Simulation summary

tetragonal AgAl<sub>7</sub> (#123) by AM05 (remark: doubtful) => density of states within about 0.2 eV of the Fermi level 0.376 states/eV per atom
tetragonal TiZr<sub>2</sub>Si<sub>2</sub> (#127), using the TiTa<sub>2</sub>Si<sub>2</sub> cell parameters by DFT-LDA => density of states within about 0.2 eV of the Fermi level 0.844 states/eV per atom
rhombohedral Mo<sub>4</sub>Rh (#166) by r2SCAN+SOC => density of states within about 0.2 eV of the Fermi level 1.006 states/eV per atom
Sr2SnPbSi (Pm), -2.4% biaxial strain in the (010) plane by optB88-vdW => density of states within about 0.2 eV of the Fermi level 0.370 states/eV per atom, energy relative to the unstrained cell 9.167 meV/atom, mean in-plane stress, positive in tension -2.126 GPa
orthorhombic NbMoRuPt (#47) by r2SCAN meta-GGA => density of states within about 0.2 eV of the Fermi level 0.707 states/eV per atom, mean Fermi velocity 5.997 10⁵ m/s, Drude plasma energy (mean over directions) 7.242 eV, resistivity times mean free path, ρλ (mean over directions) 6.520 10⁻¹⁶ Ω m²
tetragonal Cr<sub>2</sub>Pt<sub>3</sub> (#139), using the V<sub>2</sub>Pt<sub>3</sub> cell parameters by DFT (PBEsol) => density of states within about 0.2 eV of the Fermi level 1.014 states/eV per atom, spin polarisation near the Fermi level 12.37 %, largest spin moment on one atom 0.475 μB
monoclinic NbPt<sub>2</sub>Ge<sub>3</sub> (#6) by DFT-LDA => density of states within about 0.2 eV of the Fermi level 0.427 states/eV per atom
cubic TiTaMnNi (#216), +1% (001) biaxial strain by OFR2 => density of states within about 0.2 eV of the Fermi level 1.115 states/eV per atom, mean Fermi velocity 2.779 10⁵ m/s, energy relative to the unstrained cell 1.999 meV/atom, mean in-plane stress, positive in tension 2.545 GPa
Pt5Al (P-62m) by optB86b-vdW => density of states within about 0.2 eV of the Fermi level 0.965 states/eV per atom
rhombohedral Sb (R-3m), +3% biaxial strain in the (10-10) plane by v2-sregTM => density of states within about 0.2 eV of the Fermi level 0.093 states/eV per atom
tetragonal BaMgIn<sub>3</sub> (#119) by OFR2 => density of states within about 0.2 eV of the Fermi level 0.320 states/eV per atom
cubic Pd<sub>3</sub>Zn (#221) by mTASK (remark: doubtful) => density of states within about 0.2 eV of the Fermi level 0.851 states/eV per atom, mean Fermi velocity 3.617 10⁵ m/s